DFT results

r2SCAN+rVV10 predicts that one Ca atom on free-standing monolayer 1H-WSe2 with one W vacancy (where it lands from above) (remark: this method missed its lab check) has a Δz from the sheet mid-plane (positive upward) of 3.23 Å.
r2SCAN+rVV10 predicts that 1H-MoSe₂ monolayer, free-standing, with one top-side Se point vacancy and one Zn atom (adsorption geometry, approach from the underside) (remark: this method missed its lab check) has a Δz from the sheet mid-plane (positive upward) of -4.35 Å.
r2SCAN+rVV10 gives one Rh atom on suspended single-layer 1H-MoS₂ with a pair of neighbouring V_S in the upper face (at the saddle point for penetration through the sheet) a Δz from the sheet mid-plane (positive upward) of -1.91 Å, a Bader charge on the Rh atom of 0.19 e, a site-projected moment of Rh (Hirshfeld scheme) of 0.35 Bohr magnetons, a net magnetic moment (spin) of 1 Bohr magnetons, a nearest-neighbor Rh–S distance of 2.17 Å and a nearest-neighbor Rh–Mo distance of 2.26 Å.
r2SCAN+rVV10 predicts that one Co atom on a free-standing octahedral (1T) HfSe₂ monolayer missing one Se atom from its upper face (at the saddle point for penetration through the sheet) has a Δz from the sheet mid-plane (positive upward) of 0.32 Å, a Bader charge on the Co atom of -0.29 e, a nearest-neighbor Co–Hf distance of 2.42 Å, a nearest-neighbor Co–Se distance of 2.62 Å and a distortion energy of the sheet of 0.24 eV.
r2SCAN+rVV10 predicts that Li single atom on defective free-standing 1H-WS₂ monolayer with a four-atom vacancy (1 W + 3 neighbouring S) cut from the upper side (at the saddle point for penetration through the sheet) has a Δz from the sheet mid-plane (positive upward) of -0.70 Å, a Bader charge on the Li atom of 0.86 e, a site-projected moment of Li (Hirshfeld scheme) of 0.03 Bohr magnetons, a net magnetic moment (spin) of 1 Bohr magnetons, a nearest-neighbor Li–S distance of 2.21 Å and a nearest-neighbor Li–W distance of 2.95 Å.
r2SCAN+rVV10 gives one W atom on a free-standing octahedral (1T) HfS₂ monolayer missing one S atom from its upper face (binding site reached from above the sheet) (remark: this method missed its lab check) a Δz from the sheet mid-plane (positive upward) of 2.02 Å.
r2SCAN+rVV10 gives 1H-WS₂ monolayer, free-standing, with one top-side S point vacancy and one Sr atom (adsorption geometry, approach from the underside) (remark: this method missed its lab check) a Δz from the sheet mid-plane (positive upward) of -3.51 Å.
r2SCAN+rVV10 gives Cu single atom on defective free-standing 1H-WSe₂ monolayer with a four-atom vacancy (1 W + 3 neighbouring Se) cut from the upper side (adsorption geometry, approach from the underside) (remark: this method missed its lab check) a Δz from the sheet mid-plane (positive upward) of -0.26 Å.
r2SCAN+rVV10 gives one Pb atom on free-standing monolayer 1H-WS2 with a vacancy of one W and three of its S neighbours (cut from the upper face) (at the transition state for passing through) a Δz from the sheet mid-plane (positive upward) of -0.83 Å, a Bader charge on the Pb atom of 0.57 e, a site-projected moment of Pb (Hirshfeld scheme) of 0.00 Bohr magnetons, a net magnetic moment (spin) of 0 Bohr magnetons, a nearest-neighbor Pb–S distance of 2.52 Å and a nearest-neighbor Pb–W distance of 2.80 Å.
r2SCAN+rVV10 gives one Pt atom on a free-standing octahedral (1T) HfSe₂ monolayer missing one Se atom from its upper face (at the saddle point for penetration through the sheet) a Δz from the sheet mid-plane (positive upward) of 0.10 Å, a Bader charge on the Pt atom of -1.06 e, a site-projected moment of Pt (Hirshfeld scheme) of 0.00 Bohr magnetons, a net magnetic moment (spin) of 0 Bohr magnetons, a nearest-neighbor Pt–Hf distance of 2.50 Å and a distortion energy of the sheet of 1.00 eV.
r2SCAN+rVV10 predicts that one V atom on free-standing monolayer h-BN with a single N vacancy (where it lands from above) (remark: this method missed its lab check) has a Δz from the sheet mid-plane (positive upward) of 1.78 Å.
rev-vdW-DF2 gives 1H-NbS₂ monolayer, free-standing, with one top-side S point vacancy and one K atom (at the saddle point for penetration through the sheet) a Δz from the sheet mid-plane (positive upward) of -0.63 Å, a Bader charge on the K atom of 0.70 e, a site-projected moment of K (Hirshfeld scheme) of 0.00 Bohr magnetons, a net magnetic moment (spin) of 0 Bohr magnetons, a nearest-neighbor K–S distance of 2.68 Å and a nearest-neighbor K–Nb distance of 3.07 Å.
r2SCAN+rVV10 predicts that one Au atom on free-standing monolayer 1T-PtSe2 with one Pt vacancy (where it lands from above) (remark: this method missed its lab check) has a Δz from the sheet mid-plane (positive upward) of 2.93 Å.
rev-vdW-DF2 gives 1H-NbS₂ monolayer, free-standing, with one top-side S point vacancy and one Ru atom (adsorption geometry, approach from the underside) (remark: the same calculation in r2SCAN+rVV10 missed its lab check) a Δz from the sheet mid-plane (positive upward) of -2.00 Å.
r2SCAN+rVV10 predicts that one Ru atom on free-standing monolayer GaS with one S vacancy in the upper face (at the transition state for passing through) (remark: the highest hop lies on one face, not in the crossing) has a Δz from the sheet mid-plane (positive upward) of -3.79 Å, a Bader charge on the Ru atom of 0.32 e, a site-projected moment of Ru (Hirshfeld scheme) of 1.85 Bohr magnetons, a net magnetic moment (spin) of 2 Bohr magnetons, a nearest-neighbor Ru–S distance of 2.31 Å and a distortion energy of the sheet of 0.19 eV.
r2SCAN+rVV10 predicts that one Al atom on free-standing monolayer GaSe with one Se vacancy in the upper face (where it lands from below) (remark: this method missed its lab check) has a Δz from the sheet mid-plane (positive upward) of -4.32 Å.
r2SCAN+rVV10 predicts that one Ru atom on free-standing monolayer 1H-MoSe2 with a vacancy of one Mo and three of its Se neighbours (cut from the upper face) (at its deepest site) has a Δz from the sheet mid-plane (positive upward) of 0.34 Å, a Bader charge on the Ru atom of 0.03 e, a site-projected moment of Ru (Hirshfeld scheme) of 0.00 Bohr magnetons, a net magnetic moment (spin) of 0 Bohr magnetons, a nearest-neighbor Ru–Se distance of 2.38 Å and a nearest-neighbor Ru–Mo distance of 2.58 Å.
r2SCAN+rVV10 gives one Sb atom on a free-standing octahedral (1T) PtS₂ monolayer missing one S atom from its upper face (adsorption geometry, approach from the underside) (remark: this method missed its lab check) a Δz from the sheet mid-plane (positive upward) of -2.46 Å.
r2SCAN+rVV10 gives 1H-MoS₂ monolayer, free-standing, with one top-side S point vacancy and one V atom (at the saddle point for penetration through the sheet) a Δz from the sheet mid-plane (positive upward) of -0.30 Å, a Bader charge on the V atom of 1.13 e, a site-projected moment of V (Hirshfeld scheme) of 0.19 Bohr magnetons, a net magnetic moment (spin) of 1 Bohr magnetons, a nearest-neighbor V–S distance of 2.28 Å and a nearest-neighbor V–Mo distance of 2.29 Å.
r2SCAN+rVV10 gives one Zn atom on a free-standing octahedral (1T) ZrS₂ monolayer missing one S atom from its upper face (at the saddle point for penetration through the sheet) a Δz from the sheet mid-plane (positive upward) of -0.28 Å, a Bader charge on the Zn atom of -0.02 e, a site-projected moment of Zn (Hirshfeld scheme) of 0.00 Bohr magnetons, a net magnetic moment (spin) of 0 Bohr magnetons, a nearest-neighbor Zn–S distance of 2.40 Å and a nearest-neighbor Zn–Zr distance of 2.56 Å.
r2SCAN+rVV10 gives one Mo atom on free-standing monolayer 1H-WSe2 with a vacancy of one W and three of its Se neighbours (cut from the upper face) (where it lands from below) (remark: this method missed its lab check) a Δz from the sheet mid-plane (positive upward) of -0.77 Å.
r2SCAN+rVV10 predicts that single In atom on a freestanding h-BN sheet, one layer thick, with one N atom removed (adsorption geometry, approach from the underside) (remark: this method missed its lab check) has a Δz from the sheet mid-plane (positive upward) of -2.54 Å.
r2SCAN+rVV10 predicts that single Ti atom on bicrystalline freestanding monolayer h-BN, 21.8° tilt boundary, 5-7 ring structure with N-N bonds (binding site reached from above the sheet) (remark: this method missed its lab check) has a Δz from the sheet mid-plane (positive upward) of 2.06 Å.
r2SCAN+rVV10 gives 1H-WS₂ monolayer, free-standing, with one top-side S point vacancy and one Mn atom (binding site reached from above the sheet) (remark: this method missed its lab check) a Δz from the sheet mid-plane (positive upward) of 1.91 Å.
r2SCAN+rVV10 gives individual W atom on a free-standing 1H-WSe₂ monolayer in which O occupies one Se site of the upper Se plane (at its energetically most favourable site) (remark: a lower state that displaces an atom of the sheet isn't counted) a Δz from the sheet mid-plane (positive upward) of -1.57 Å, a Bader charge on the W atom of 0.90 e, a site-projected moment of W (Hirshfeld scheme) of 0.00 Bohr magnetons, a net magnetic moment (spin) of 0 Bohr magnetons, a shortest W-W distance of 2.24 Å and a nearest-neighbor W–Se distance of 2.39 Å.
r2SCAN+rVV10 predicts that individual Mo atom on a free-standing 1H-MoSe₂ monolayer in which O occupies one Se site of the upper Se plane (adsorption geometry, approach from the underside) (remark: this method missed its lab check) has a Δz from the sheet mid-plane (positive upward) of -3.52 Å.
r2SCAN+rVV10 gives one Fe atom on free-standing monolayer 1H-WSe2 with two neighbouring Se vacancies in the upper face (where it lands from above) (remark: this method missed its lab check) a Δz from the sheet mid-plane (positive upward) of 1.77 Å.
r2SCAN+rVV10 predicts that one Ga atom on a free-standing octahedral (1T) PtSe₂ monolayer missing one Se atom from its upper face (binding site reached from above the sheet) (remark: this method missed its lab check) has a Δz from the sheet mid-plane (positive upward) of 0.93 Å.
r2SCAN+rVV10 predicts that one Ir atom on free-standing monolayer 1H-WSe2 with a vacancy of one W and three of its Se neighbours (cut from the upper face) (where it lands from below) (remark: this method missed its lab check) has a Δz from the sheet mid-plane (positive upward) of -0.44 Å.
r2SCAN+rVV10 predicts that In single atom on defective free-standing 1H-MoSe₂ monolayer with a four-atom vacancy (1 Mo + 3 neighbouring Se) cut from the upper side (at its energetically most favourable site) has a Δz from the sheet mid-plane (positive upward) of 0.61 Å, a Bader charge on the In atom of 0.56 e, a site-projected moment of In (Hirshfeld scheme) of 0.04 Bohr magnetons, a net magnetic moment (spin) of 1 Bohr magnetons, a nearest-neighbor In–Se distance of 2.59 Å and a nearest-neighbor In–Mo distance of 2.77 Å.
rev-vdW-DF2 gives one Ag atom on free-standing monolayer 1H-TaS2 with O in place of one S of the upper face (at the transition state for passing through) a Δz from the sheet mid-plane (positive upward) of -0.06 Å, a Bader charge on the Ag atom of 0.24 e, a site-projected moment of Ag (Hirshfeld scheme) of 0.00 Bohr magnetons, a net magnetic moment (spin) of 0 Bohr magnetons, a nearest-neighbor Ag–S distance of 2.43 Å and a nearest-neighbor Ag–Ta distance of 2.73 Å.
r2SCAN+rVV10 predicts that one Hf atom on a free-standing octahedral (1T) PtS₂ monolayer missing one S atom from its upper face (adsorption geometry, approach from the underside) (remark: this method missed its lab check) has a Δz from the sheet mid-plane (positive upward) of -2.34 Å.